compound & symmetry & case & method & remark & result \\
\hline
M-phase (P21/c) ZrO$_2$ (001) film with 6 layers of metal ions and vacuum on both sides & - & with 3 adsorbed H$_2$O per face in a 27 Å² surface unit cell & HSE06 on r²SCAN+rVV10 geometries & not checked against measurements; sensitive to the arrangement of H & unsigned vacuum potential jump ΔV$_{vac}$ between opposite faces 0.00 eV; shift in bulk-based ionization potential from the bare-slab value (averaged over both surfaces) -1.52 eV \\
aluminium antimonide & F$\bar{4}$3m, No. 216 & lattice Al atom given an initial recoil energy, primary knock-on atom with 4 bonds to Sb, initial kinetic energy 7.57 eV, directed along [0.34 0.92 -1], 49° from head-on with a bonded neighbor, aimed 1.1 Å wide of the Al atom 4.2 Å ahead, one 144-atom simulation at 0 K & RPBE on r²SCAN geometries & not checked against measurements & stored energy of the relaxed damage 3.89 eV \\
bare (110) surface of RuO$_2$ & - & ordered monolayer of the phosphonic acid C18H39O3P (R-PO(OH)2 → RPO3H* + H*, R = octadecyl, H* on a surface anion) & r²SCAN+rVV10 on rev-vdW-DF2 geometries & not checked against measurements; r2SCAN+rVV10's magnetism here may be an artefact; a small difference, which magnifies errors; at one density or more, a proton has passed between the heads, so the equation gives their average form; at one density or more, without spin, though the layer may be magnetic & ΔE per added molecule (2.55 → 3.40 molecules/nm², ΔE < 0 favorable) -3.2 eV \\
cobalt metal & P6$_3$/mmc, No. 194 & suspended (0001)-oriented film, 1.19 nm in thickness,, 6 atomic layers thick, top surface covered by an ordered fluorine overlayer at 9.6 atoms nm⁻² & RPBE on rescaled PBEsol geometries & this method missed its lab check on elements' work functions & electron work function W, mean of the top and bottom sides 5.33 eV \\